compound & symmetry & system & method & out-of-plane strain ε$_⊥$ for the (0001) orientation [%] \\
\hline
MgSiO3 & R3c & +1.2% biaxial strain in the (0001) plane & DFT (PBE) & -0.643 \\
Li$_2$AuAgSn$_2$ & P$\bar{6}$m2 & biaxial ε$_∥$ = +1%, (0001) plane & DFT-LDA & -0.555 \\
corundum-type In2O3 & R-3c & -1% biaxial strain in the (0001) plane & DFT (PBEsol) & 1.109 \\
Li$_2$MgMnPd$_4$ & R$\bar{3}$m & biaxial ε$_∥$ = -1.2%, (0001) plane & DFT (PBEsol) & 0.819 \\
InSbNP & P3m1 & biaxial ε$_∥$ = +2%, (0001) plane & PBE+D3(BJ) & -1.349 \\
GeSi$_5$C$_5$Sn & R3 & biaxial ε$_∥$ = +1%, (0001) plane & DFT (PBE) & -0.194 \\
27R-SiC & - & biaxial ε$_∥$ = -1%, (0001) plane & DFT (PBEsol) & 0.215 \\
LiNaClBr & R3m & -3% biaxial strain in the (0001) plane & DFT (PBE) & 1.868 \\
ordered CuTe$_{0.5}$Se$_{0.5}$ & P$\bar{6}$m2 & biaxial ε$_∥$ = -3%, (0001) plane & DFT (PBE) & 4.830 \\
MoP & P$\bar{6}$m2 & biaxial ε$_∥$ = -2.4%, (0001) plane & DFT (PBE) & 1.578 \\
LaYO$_3$ & P$\bar{3}$m1 & biaxial ε$_∥$ = -0.8%, (0001) plane & DFT-LDA & 0.987 \\
Sc$_2$InGaO$_6$ & R3 & biaxial ε$_∥$ = +1%, (0001) plane & DFT (PBE) & -0.884 \\
Ti4Pt3NiGe4 & R3m & +1.5% biaxial strain in the (0001) plane & DFT (r2SCAN) & -1.051 \\
InGa$_2$AlSe$_6$ & R3 & biaxial ε$_∥$ = -0.8%, (0001) plane & DFT (PBEsol) & 0.622 \\
ordered InP$_{0.5}$Sb$_{0.5}$ & R$\bar{3}$m & biaxial ε$_∥$ = +3%, (0001) plane & DFT (PBEsol) & -3.255 \\
InBP$_2$ & R3m & biaxial ε$_∥$ = -3.6%, (0001) plane & DFT (PBE) & 2.006 \\